Relaxed structures from a DFT study of SiH3SiH2SiH2 adsorbed on Si-terminated TaSi2(10-12) precovered with 11.8 Si per nm²

They can include metastable forms and reference structures, such as a clean host or a free molecule. Learned potentials proposed many of the starting structures, and made any amorphous part.

A slab (H7Si81Ta27), relaxed in rev-vdW-DF2 with the first 45 atoms held:
115
Lattice="14.3049 0 0 -4.6427 10.6756 0 0 0 27.5" pbc="T T F"
Si 10.787 1.638 6
Si 6.519 2.264 6.038
Si -0.298 5.197 6
Si 9.74 5.822 6.038
Si 2.923 8.755 6
Si -1.344 9.381 6.038
Si 13.721 0.529 6.488
Si 2.636 4.087 6.488
Si 5.857 7.646 6.488
Ta 8.317 0.564 6.88
Si 4.068 1.101 6.86
Ta 11.538 4.123 6.88
Si 7.289 4.66 6.86
Ta 0.454 7.681 6.88
Si 10.509 8.218 6.86
Ta 0.257 3.004 7.31
Ta 3.478 6.563 7.31
Ta 6.698 10.121 7.31
Ta 1.67 0.107 7.74
Ta 4.891 3.665 7.74
Ta 8.112 7.224 7.74
Si 9.069 3.049 7.759
Si -2.015 6.607 7.759
Si 1.205 10.166 7.759
Si 12.182 1.921 8.132
Si 1.098 5.48 8.132
Si 4.319 9.038 8.132
Si 6.761 2.045 8.581
Si 2.493 2.671 8.62
Si 9.981 5.604 8.581
Si 5.714 6.229 8.62
Si -1.103 9.162 8.581
Si 8.935 9.788 8.62
Si 9.695 0.936 9.069
Si -1.389 4.494 9.069
Si 1.831 8.053 9.069
Si 0.042 1.508 9.442
Si 3.263 5.067 9.442
Si 6.483 8.625 9.442
Ta 4.291 0.971 9.461
Ta 7.512 4.53 9.461
Ta 10.733 8.088 9.461
Ta 10.536 3.411 9.891
Ta -0.548 6.97 9.891
Ta 2.672 10.528 9.891
Si 5.049 3.461 10.304
Si 8.242 7.006 10.282
Ta 4.08 7.639 10.338
Si -2.828 10.557 10.285
Ta 11.938 0.519 10.358
Ta 0.862 4.083 10.358
Si 8.186 2.293 10.717
Si 11.391 5.866 10.666
Si 0.301 9.412 10.7
Si 5.971 6.022 11.133
Si 9.189 9.603 11.137
Si 2.751 2.476 11.153
Si 12.788 3.104 11.191
Si 4.903 10.145 11.178
Si 1.687 6.65 11.29
Si 5.674 1.349 11.642
Si 8.898 4.881 11.632
Si -2.149 8.417 11.659
Ta 3.544 4.947 12.03
Ta 0.313 1.396 12.054
Si 10.372 1.939 12.149
Si -0.741 5.495 12.122
Ta 6.769 8.495 12.102
Si 2.447 9.023 12.1
Ta 9.723 7.373 12.317
Ta 3.224 0.225 12.368
Ta 6.522 3.802 12.406
Ta 11.106 4.5 12.843
Ta 7.846 0.892 12.939
Si 4.259 7.386 12.942
Si 12.137 0.292 13.022
Si 1.188 3.871 12.986
Ta 0.055 8.043 12.955
Si 4.203 2.65 13.25
Si -3.678 9.721 13.241
Si 7.435 6.182 13.286
Si 12.864 2.647 13.64
Si 5.29 10.21 13.649
Si 0.868 10.453 13.607
Si 8.94 3.266 13.679
Si -2.447 6.878 13.696
Si 1.893 1.662 14.194
Si 5.199 5.268 14.155
Si 8.508 8.684 14.341
Si 2.464 5.696 14.475
Si 0.118 5.778 14.467
Si 2.399 8.078 14.455
Si 9.373 6.346 14.723
Si 6.021 7.668 14.707
Si 13.909 0.477 14.793
Si 6.892 2.964 14.827
Si -1.248 9.814 14.785
Si -1.751 4.354 15.184
Si 6.767 0.742 15.443
Si 3.822 9.792 15.506
Si 3.713 2.423 15.567
Si 10.143 4.271 15.581
Si -1.256 7.592 15.572
Si 3.885 4.704 16.052
Si 4.629 0.398 16.485
H 7.339 5.509 16.744
H 6.811 9.268 17.461
H 3.82 7.273 17.825
Si 4.471 5.93 17.966
Si 6.821 6.103 18.02
H 9.035 8.413 17.972
Si 7.582 8.31 18.309
H 7.341 5.25 19.138
H 3.926 5.268 19.192
H 7.393 8.683 19.745

A slab (H7Si81Ta27), relaxed in rev-vdW-DF2 with the first 45 atoms held:
115
Lattice="14.3049 0 0 -4.6427 10.6756 0 0 0 27.5" pbc="T T F"
Si 10.787 1.638 6
Si 6.519 2.264 6.038
Si -0.298 5.197 6
Si 9.74 5.822 6.038
Si 2.923 8.755 6
Si -1.344 9.381 6.038
Si 13.721 0.529 6.488
Si 2.636 4.087 6.488
Si 5.857 7.646 6.488
Ta 8.317 0.564 6.88
Si 4.068 1.101 6.86
Ta 11.538 4.123 6.88
Si 7.289 4.66 6.86
Ta 0.454 7.681 6.88
Si 10.509 8.218 6.86
Ta 0.257 3.004 7.31
Ta 3.478 6.563 7.31
Ta 6.698 10.121 7.31
Ta 1.67 0.107 7.74
Ta 4.891 3.665 7.74
Ta 8.112 7.224 7.74
Si 9.069 3.049 7.759
Si -2.015 6.607 7.759
Si 1.205 10.166 7.759
Si 12.182 1.921 8.132
Si 1.098 5.48 8.132
Si 4.319 9.038 8.132
Si 6.761 2.045 8.581
Si 2.493 2.671 8.62
Si 9.981 5.604 8.581
Si 5.714 6.229 8.62
Si -1.103 9.162 8.581
Si 8.935 9.788 8.62
Si 9.695 0.936 9.069
Si -1.389 4.494 9.069
Si 1.831 8.053 9.069
Si 0.042 1.508 9.442
Si 3.263 5.067 9.442
Si 6.483 8.625 9.442
Ta 4.291 0.971 9.461
Ta 7.512 4.53 9.461
Ta 10.733 8.088 9.461
Ta 10.536 3.411 9.891
Ta -0.548 6.97 9.891
Ta 2.672 10.528 9.891
Si 5.05 3.462 10.304
Si 8.242 7.006 10.282
Ta 4.08 7.639 10.338
Si -2.829 10.556 10.284
Ta 11.938 0.519 10.357
Ta 0.862 4.083 10.358
Si 8.186 2.294 10.716
Si 11.39 5.866 10.667
Si 0.301 9.412 10.7
Si 5.971 6.022 11.134
Si 9.189 9.602 11.136
Si 2.751 2.477 11.153
Si 12.788 3.104 11.191
Si 4.902 10.145 11.178
Si 1.689 6.65 11.291
Si 5.674 1.349 11.643
Si 8.898 4.881 11.633
Si -2.15 8.415 11.659
Ta 3.546 4.948 12.033
Ta 0.313 1.396 12.052
Si 10.371 1.939 12.149
Si -0.742 5.495 12.12
Ta 6.769 8.495 12.102
Si 2.448 9.023 12.099
Ta 9.723 7.373 12.32
Ta 3.223 0.223 12.364
Ta 6.521 3.803 12.406
Ta 11.106 4.499 12.844
Ta 7.845 0.895 12.939
Si 4.266 7.391 12.944
Si 12.135 0.291 13.02
Si 1.19 3.87 12.986
Ta 0.055 8.042 12.953
Si 4.203 2.649 13.247
Si -3.679 9.721 13.239
Si 7.434 6.183 13.287
Si 12.865 2.647 13.641
Si 5.287 10.21 13.649
Si 0.866 10.451 13.608
Si 8.94 3.266 13.677
Si -2.448 6.877 13.697
Si 1.894 1.66 14.189
Si 5.203 5.268 14.162
Si 8.505 8.687 14.344
Si 2.465 5.705 14.477
Si 0.119 5.775 14.463
Si 2.403 8.085 14.455
Si 9.371 6.346 14.728
Si 6.028 7.672 14.719
Si 13.909 0.482 14.787
Si 6.897 2.982 14.84
Si -1.251 9.811 14.778
Si -1.749 4.356 15.185
Si 6.764 0.75 15.434
Si 3.82 9.802 15.509
Si 3.713 2.416 15.562
Si 10.146 4.269 15.578
Si -1.25 7.591 15.569
Si 3.878 4.693 16.051
Si 4.633 0.391 16.476
H 7.412 5.791 16.911
H 4.086 7.216 17.915
Si 4.487 5.777 18.037
Si 6.804 5.464 18.24
H 6.09 2.36 18.27
H 8.496 2.719 18.306
Si 7.186 3.219 18.821
H 3.748 5.164 19.186
H 7.399 6.38 19.266
H 7.162 3.094 20.31

A slab (H7Si81Ta27), relaxed in rev-vdW-DF2 with the first 45 atoms held:
115
Lattice="14.3049 0 0 -4.6427 10.6756 0 0 0 27.5" pbc="T T F"
Si 10.787 1.638 6
Si 6.519 2.264 6.038
Si -0.298 5.197 6
Si 9.74 5.822 6.038
Si 2.923 8.755 6
Si -1.344 9.381 6.038
Si 13.721 0.529 6.488
Si 2.636 4.087 6.488
Si 5.857 7.646 6.488
Ta 8.317 0.564 6.88
Si 4.068 1.101 6.86
Ta 11.538 4.123 6.88
Si 7.289 4.66 6.86
Ta 0.454 7.681 6.88
Si 10.509 8.218 6.86
Ta 0.257 3.004 7.31
Ta 3.478 6.563 7.31
Ta 6.698 10.121 7.31
Ta 1.67 0.107 7.74
Ta 4.891 3.665 7.74
Ta 8.112 7.224 7.74
Si 9.069 3.049 7.759
Si -2.015 6.607 7.759
Si 1.205 10.166 7.759
Si 12.182 1.921 8.132
Si 1.098 5.48 8.132
Si 4.319 9.038 8.132
Si 6.761 2.045 8.581
Si 2.493 2.671 8.62
Si 9.981 5.604 8.581
Si 5.714 6.229 8.62
Si -1.103 9.162 8.581
Si 8.935 9.788 8.62
Si 9.695 0.936 9.069
Si -1.389 4.494 9.069
Si 1.831 8.053 9.069
Si 0.042 1.508 9.442
Si 3.263 5.067 9.442
Si 6.483 8.625 9.442
Ta 4.291 0.971 9.461
Ta 7.512 4.53 9.461
Ta 10.733 8.088 9.461
Ta 10.536 3.411 9.891
Ta -0.548 6.97 9.891
Ta 2.672 10.528 9.891
Si 5.049 3.461 10.304
Si 8.242 7.006 10.282
Ta 4.08 7.64 10.338
Si -2.828 10.557 10.285
Ta 11.938 0.519 10.358
Ta 0.862 4.083 10.358
Si 8.186 2.293 10.717
Si 11.391 5.866 10.666
Si 0.301 9.413 10.7
Si 5.971 6.022 11.133
Si 9.189 9.603 11.137
Si 2.751 2.476 11.153
Si 12.788 3.104 11.191
Si 4.903 10.145 11.178
Si 1.687 6.65 11.29
Si 5.674 1.349 11.642
Si 8.898 4.881 11.632
Si -2.15 8.417 11.659
Ta 3.544 4.947 12.03
Ta 0.313 1.396 12.054
Si 10.372 1.939 12.149
Si -0.741 5.495 12.122
Ta 6.769 8.495 12.102
Si 2.447 9.023 12.1
Ta 9.723 7.373 12.317
Ta 3.223 0.225 12.368
Ta 6.522 3.802 12.407
Ta 11.106 4.5 12.843
Ta 7.845 0.892 12.939
Si 4.259 7.386 12.942
Si 12.137 0.292 13.022
Si 1.187 3.871 12.986
Ta 0.055 8.044 12.955
Si 4.202 2.65 13.25
Si -3.678 9.721 13.242
Si 7.435 6.182 13.286
Si 12.864 2.647 13.64
Si 5.29 10.21 13.649
Si 0.868 10.453 13.607
Si 8.94 3.265 13.679
Si -2.447 6.878 13.695
Si 1.893 1.662 14.194
Si 5.198 5.269 14.155
Si 8.508 8.684 14.341
Si 2.463 5.696 14.475
Si 0.117 5.778 14.467
Si 2.398 8.078 14.455
Si 9.373 6.346 14.724
Si 6.021 7.67 14.707
Si 13.909 0.477 14.793
Si 6.893 2.964 14.828
Si -1.248 9.814 14.785
Si -1.751 4.355 15.184
Si 6.766 0.742 15.443
Si 3.821 9.793 15.505
Si 3.713 2.423 15.567
Si 10.143 4.271 15.58
Si -1.256 7.591 15.572
Si 3.884 4.704 16.052
Si 4.628 0.398 16.485
H 7.335 5.519 16.752
H 6.799 9.277 17.463
H 3.812 7.281 17.814
Si 4.463 5.938 17.964
Si 6.812 6.113 18.025
H 9.023 8.424 17.974
Si 7.57 8.322 18.313
H 7.329 5.261 19.146
H 3.912 5.283 19.191
H 7.383 8.697 19.748

A slab (H7Si81Ta27), relaxed in rev-vdW-DF2 with the first 45 atoms held:
115
Lattice="14.3049 0 0 -4.6427 10.6756 0 0 0 27.5" pbc="T T F"
Si 10.787 1.638 6
Si 6.519 2.264 6.038
Si -0.298 5.197 6
Si 9.74 5.822 6.038
Si 2.923 8.755 6
Si -1.344 9.381 6.038
Si 13.721 0.529 6.488
Si 2.636 4.087 6.488
Si 5.857 7.646 6.488
Ta 8.317 0.564 6.88
Si 4.068 1.101 6.86
Ta 11.538 4.123 6.88
Si 7.289 4.66 6.86
Ta 0.454 7.681 6.88
Si 10.509 8.218 6.86
Ta 0.257 3.004 7.31
Ta 3.478 6.563 7.31
Ta 6.698 10.121 7.31
Ta 1.67 0.107 7.74
Ta 4.891 3.665 7.74
Ta 8.112 7.224 7.74
Si 9.069 3.049 7.759
Si -2.015 6.607 7.759
Si 1.205 10.166 7.759
Si 12.182 1.921 8.132
Si 1.098 5.48 8.132
Si 4.319 9.038 8.132
Si 6.761 2.045 8.581
Si 2.493 2.671 8.62
Si 9.981 5.604 8.581
Si 5.714 6.229 8.62
Si -1.103 9.162 8.581
Si 8.935 9.788 8.62
Si 9.695 0.936 9.069
Si -1.389 4.494 9.069
Si 1.831 8.053 9.069
Si 0.042 1.508 9.442
Si 3.263 5.067 9.442
Si 6.483 8.625 9.442
Ta 4.291 0.971 9.461
Ta 7.512 4.53 9.461
Ta 10.733 8.088 9.461
Ta 10.536 3.411 9.891
Ta -0.548 6.97 9.891
Ta 2.672 10.528 9.891
Si 5.05 3.461 10.304
Si 8.243 7.007 10.282
Ta 4.08 7.639 10.334
Si -2.828 10.557 10.285
Ta 11.937 0.519 10.357
Ta 0.862 4.083 10.359
Si 8.185 2.293 10.716
Si 11.391 5.866 10.666
Si 0.299 9.412 10.701
Si 5.972 6.023 11.132
Si 9.19 9.603 11.137
Si 2.752 2.477 11.154
Si 12.787 3.104 11.192
Si 4.902 10.145 11.178
Si 1.689 6.649 11.29
Si 5.673 1.351 11.643
Si 8.896 4.883 11.63
Si -2.15 8.417 11.66
Ta 3.548 4.949 12.032
Ta 0.313 1.398 12.052
Si 10.371 1.938 12.148
Si -0.741 5.495 12.124
Ta 6.771 8.496 12.102
Si 2.448 9.021 12.097
Ta 9.722 7.374 12.323
Ta 3.222 0.225 12.369
Ta 6.521 3.804 12.406
Ta 11.101 4.499 12.841
Ta 7.843 0.892 12.94
Si 4.269 7.393 12.938
Si 12.135 0.293 13.018
Si 1.188 3.872 12.988
Ta 0.055 8.042 12.957
Si -3.679 9.723 13.241
Si 4.204 2.651 13.251
Si 7.435 6.186 13.281
Si 12.863 2.651 13.644
Si 5.288 10.212 13.649
Si 0.867 10.451 13.604
Si 8.937 3.265 13.671
Si -2.45 6.874 13.698
Si 1.888 1.664 14.19
Si 5.216 5.284 14.154
Si 8.508 8.696 14.344
Si 2.407 8.081 14.446
Si 2.477 5.693 14.474
Si 0.128 5.78 14.471
Si 9.358 6.348 14.735
Si 6.033 7.677 14.715
Si 13.906 0.493 14.788
Si 6.897 2.979 14.838
Si -1.244 9.817 14.788
Si -1.764 4.376 15.169
Si 6.757 0.75 15.439
Si 3.814 9.8 15.503
Si 3.699 2.42 15.565
Si 10.133 4.267 15.582
Si -1.254 7.591 15.569
Si 3.911 4.697 16.044
Si 4.625 0.403 16.493
H 0.755 4.161 17.221
H 1.732 7.729 17.389
H 5.247 6.861 17.934
Si 4.164 5.837 18.079
Si 0.532 4.964 18.466
H -0.893 5.406 18.509
Si 2.044 6.76 18.491
H 4.541 4.865 19.152
H 0.814 4.084 19.642
H 1.991 7.493 19.796

A slab (H7Si81Ta27), relaxed in rev-vdW-DF2 with the first 45 atoms held:
115
Lattice="14.3049 0 0 -4.6427 10.6756 0 0 0 27.5" pbc="T T F"
Si 10.787 1.638 6
Si 6.519 2.264 6.038
Si -0.298 5.197 6
Si 9.74 5.822 6.038
Si 2.923 8.755 6
Si -1.344 9.381 6.038
Si 13.721 0.529 6.488
Si 2.636 4.087 6.488
Si 5.857 7.646 6.488
Ta 8.317 0.564 6.88
Si 4.068 1.101 6.86
Ta 11.538 4.123 6.88
Si 7.289 4.66 6.86
Ta 0.454 7.681 6.88
Si 10.509 8.218 6.86
Ta 0.257 3.004 7.31
Ta 3.478 6.563 7.31
Ta 6.698 10.121 7.31
Ta 1.67 0.107 7.74
Ta 4.891 3.665 7.74
Ta 8.112 7.224 7.74
Si 9.069 3.049 7.759
Si -2.015 6.607 7.759
Si 1.205 10.166 7.759
Si 12.182 1.921 8.132
Si 1.098 5.48 8.132
Si 4.319 9.038 8.132
Si 6.761 2.045 8.581
Si 2.493 2.671 8.62
Si 9.981 5.604 8.581
Si 5.714 6.229 8.62
Si -1.103 9.162 8.581
Si 8.935 9.788 8.62
Si 9.695 0.936 9.069
Si -1.389 4.494 9.069
Si 1.831 8.053 9.069
Si 0.042 1.508 9.442
Si 3.263 5.067 9.442
Si 6.483 8.625 9.442
Ta 4.291 0.971 9.461
Ta 7.512 4.53 9.461
Ta 10.733 8.088 9.461
Ta 10.536 3.411 9.891
Ta -0.548 6.97 9.891
Ta 2.672 10.528 9.891
Si 5.047 3.468 10.304
Si 8.242 7.005 10.285
Ta 4.083 7.636 10.329
Si -2.831 10.559 10.284
Ta 11.937 0.521 10.357
Ta 0.861 4.083 10.354
Si 8.18 2.297 10.719
Si 11.389 5.867 10.668
Si 0.302 9.41 10.697
Si 5.971 6.019 11.137
Si 9.188 9.604 11.139
Si 2.752 2.482 11.155
Si 12.788 3.105 11.197
Si 4.903 10.144 11.18
Si 1.691 6.641 11.288
Si 5.677 1.357 11.632
Si 8.891 4.884 11.638
Si -2.153 8.421 11.658
Ta 3.553 4.946 12.029
Ta 0.316 1.405 12.052
Si 10.371 1.938 12.147
Si -0.736 5.496 12.127
Ta 6.771 8.495 12.098
Si 2.472 9.003 12.096
Ta 9.717 7.373 12.331
Ta 3.224 0.232 12.362
Ta 6.511 3.806 12.41
Ta 11.101 4.5 12.845
Ta 7.841 0.886 12.939
Si 4.276 7.369 12.94
Si 12.124 0.295 13.021
Si 1.21 3.896 12.982
Ta 0.055 8.04 12.96
Si -3.688 9.725 13.245
Si 4.205 2.642 13.254
Si 7.403 6.18 13.296
Si 0.888 10.43 13.534
Si 12.866 2.655 13.654
Si 8.94 3.262 13.674
Si -2.446 6.874 13.699
Si 5.281 10.186 13.653
Si 1.872 1.676 14.187
Si 5.152 5.198 14.24
Si 8.487 8.686 14.349
Si 2.395 8.026 14.434
Si 0.195 5.785 14.467
Si 2.561 5.63 14.603
Si 9.354 6.328 14.729
Si 6.015 7.668 14.724
Si -1.302 9.817 14.743
Si 13.899 0.493 14.784
Si 6.924 3.047 14.877
Si -1.735 4.408 15.165
Si 6.788 0.785 15.42
Si 3.787 9.757 15.498
Si 3.58 2.677 15.561
Si 10.162 4.26 15.59
Si -1.241 7.598 15.555
Si 4.556 0.59 16.201
Si 3.984 4.885 16.384
H 1.598 8.15 16.837
H 0.247 5.251 17.857
Si 1.091 8.297 18.247
Si -0.154 10.304 18.345
H -1.598 10.053 18.657
Si -0.08 6.339 18.831
H -1.555 6.563 18.841
H 2.308 8.459 19.109
H 5.051 0.547 19.384
H 0.347 5.899 20.196
